Calculated properties

Crystal & Symmetry & Method & Calculated smallest direct gap [eV] \\
\hline
Ba$_2$CrSe$_4$ & Pnma & HSE06 & 1.07 \\